Calculated properties

Ta2Ru2Al (space group P4/mbm, #127) by MACE-MPA-0 (machine-learned potential) (remark: without LO-TO splitting) → ω_max(Γ) 224 cm-1
V2TiWS8 (space group Pmm2, #25) by r²SCAN (remark: doubtful: it includes the strain energy of another functional's geometry) → ΔHf -1.06 eV per atom
CrFeIr2 (space group Pmmm, #47) by LDA (remark: doubtful) → total magnetic moment per atom 0.45 μ_B/atom
HfFe2 (space group Fd-3m, #227), parallel (FM) spin order by TM → DOS near EF (about ±0.2 eV) 0.623 states/eV per atom, degree of spin polarisation around EF 5.84 %, highest spin magnetic moment among all atomic sites 1.869 μB